Computed values

Al3BO6 (P21) / r2SCAN meta-GGA / net magnetization: 0.00 μB/atom
Li3Ga2H8(BH4) (P2/c) / r2SCAN meta-GGA / net magnetization: 0.00 μB/atom
TmIrPt2B (P4mm) / GGA-PBE (remark: 4f moments left out) / net magnetization: 0.00 μB/atom
KIr2Ge2 (P4/mmm) / r2SCAN meta-GGA / net magnetization: 0.00 μB/atom
AgMg3AlS5 (Cm) / HSE06 hybrid DFT / net magnetization: 0.00 μB/atom
NbMnP (Pnma) / r2SCAN meta-GGA / net magnetization: 0.00 μB/atom
Sc6Sn2As (P-62m) / r2SCAN meta-GGA / net magnetization: 0.49 μB/atom
CsAu2Sb (I41/amd) / r2SCAN meta-GGA / net magnetization: 0.00 μB/atom
KAgSe (P4/nmm) / HSE06 hybrid DFT / net magnetization: 0.00 μB/atom
PrPt3Be (P4mm) / GGA-PBE (remark: 4f moments left out) / net magnetization: 0.00 μB/atom
IrPtCu2Zn4 (P4/mmm) / r2SCAN meta-GGA / net magnetization: 0.00 μB/atom
ScPd3Zn2 (Cmmm) / r2SCAN meta-GGA / net magnetization: 0.00 μB/atom